We ran HSE06 hybrid DFT on orthorhombic La₂MgSr₈Ba (space group Imm2, #44) and found that its mean density of states in a window of roughly ±0.4 eV centred on E_F is 1.286 states/eV per atom.
We ran HSE06 hybrid DFT on In_Ga (site 1 of 3) in tetragonal AlGa₆P₇ (space group I4̄m2, #119) (16.7% In) and found that its calculated largest E_g near the Fermi energy is 2.122 eV and its calculated energy gap between occupied and unoccupied states is 2.122 eV.
We ran r2SCAN+SOC on As_N in cubic Sn₂La₆NO (space group Fm3̄m, #225) (1 in 4) and found that its mean density of states in a window of roughly ±0.4 eV centred on E_F is 0.785 states/eV per atom.
When monoclinic BaCF (space group C2/m, #12) is calculated with HSE06 hybrid DFT, the formation energy per atom is -2.03 eV per atom.
When trigonal AgIr₂Mg₆ (space group P3̄m1, #164) is calculated with optB86b-vdW, the mean density of states in a window of roughly ±0.2 eV centred on E_F is 0.430 states/eV per atom.
When Ca_Ba in hexagonal GaZnBa (space group P6₃/mmc, #194) (1 in 8) is calculated with HISS, the mean density of states in a window of roughly ±0.4 eV centred on E_F is 0.681 states/eV per atom.
We ran HSE06 hybrid DFT on the rhombohedral GdKS₂(112̄0) surface (space group R3̄m, #166) (4.0 Å film) and found that its electron affinity is 1.93 eV.
We ran PBEsol+SOC on monoclinic Pd₅Mn (space group C2/m, #12) (remark: not the ground state) and found that its net spin moment is 0.80 μ_B/atom.